formula & space group & functional & result \\
\hline
K$_2$AtF & #129 & r²SCAN+rVV10 & volume per atom 31.4 Å³/atom \\
6-MnP$_4$ & - & r²SCAN & formation energy -0.35 eV/atom \\
GaAu & #63 & r²SCAN & ε″ (interband, 3 eV) 17; ε″ (interband, 5 eV) 5.2 \\
AmNa$_2$O$_3$ & #15 & r²SCAN & magnetization 0.70 T \\
La4YIn5 & P4/mmm & r²SCAN & single-crystal elastic constant C11 66.5 GPa; single-crystal elastic constant C12 45.5 GPa; single-crystal elastic constant C13 47.5 GPa; single-crystal elastic constant C33 64.7 GPa; single-crystal elastic constant C44 39.1 GPa; single-crystal elastic constant C66 44.1 GPa \\
CdSr$_2$AsP & #36 & r²SCAN+rVV10 & formation energy -1.13 eV/atom \\
Li2Cu2HfS4 & C2/m & r²SCAN & distance to the convex hull 33 meV/atom; E$_{coh}$ per atom 4.44 eV/atom; density 4.88 g/cm3; DFT+SOC formation energy -1.199 eV/atom \\
Pd$_6$VHf & #123 & r²SCAN & ε″ (interband, 0.5 eV) 25; ε″ (interband, 0.75 eV) 22; ε″ (interband, 1 eV) 15; ε″ (interband, 1.25 eV) 19; ε″ (interband, 1.5 eV) 23; ε″ (interband, 2 eV) 40 \\
Pd$_5$Rh & #123 & r²SCAN & shear modulus 70.7 GPa; Young's modulus 189 GPa; ν 0.33; density 11.8 g/cm3; bulk modulus B 190 GPa; universal anisotropy index A^U 0.85 \\
AlAu$_6$Mn$_2$ & #136 & r²SCAN & Mn 3d electron count per atom (filled states) 5.5; centroid of the occupied Mn 3d PDOS (E$_F$ = 0) -3.62 eV; Au 5d electron count per atom (filled states) 9.7; centroid of the occupied Au 5d PDOS (E$_F$ = 0) -5.10 eV; Al 3p electron count per atom (filled states) 2.7; centroid of the occupied Al 3p PDOS (E$_F$ = 0) -4.63 eV \\
VTa$_2$S$_6$ & #8 & r²SCAN+rVV10 & B/G ratio 1.57; longitudinal wave speed c$_L$ 3.95 km/s; shear sound velocity 2.32 km/s; average speed of sound 2.57 km/s; Debye temp. 286 K; minimal lattice thermal conductivity (k$_{min}$) 0.67 W/(m·K) \\
PtSbS4 & C2/m & r²SCAN+rVV10 & ε″ (interband, 3 eV) 17; ε″ (interband, 5 eV) 9.7 \\
Zn$_2$Ni$_5$GeB$_2$ & #127 & r²SCAN & electric field gradient V$_{zz}$ at Zn 2.50 ×10²¹ V/m²; electric field gradient asymmetry η at the zinc nucleus 0.13; Zn quadrupolar coupling magnitude 7.38 MHz; highest-frequency Zn NQR line 2.21 MHz; electric field gradient V$_{zz}$ at Ge 6.28 ×10²¹ V/m²; electric field gradient asymmetry η at the germanium nucleus 0.00 \\
K2Li3F5 & Amm2 & r²SCAN shifted to the HSE06 gap & n(0) 1.37; electronic part of the relative permittivity (ε$_{el}$) 1.89; RI at 589 nm 1.38; birefringence in the long-wavelength limit 0.011; Δn at 589 nm 0.012; Abbe number V$_d$ 110 \\
InZnSc$_3$ & #63 & r²SCAN & intraband plasma frequency 2.88 eV; rms Fermi velocity ⟨v_F²⟩^(1/2) 3.71 ×10⁵ m/s; resistivity–mean free path product (ρλ) 24.0 ×10⁻¹⁶ Ω m²; lowest Drude plasma frequency 1.42 eV; largest principal value of ω$_p$ 3.43 eV; resistivity–mean free path product along the best axis 17.5 ×10⁻¹⁶ Ω m² \\
Y$_6$Sr$_2$BaO$_{12}$ & #174 & r²SCAN & bulk modulus B 122 GPa \\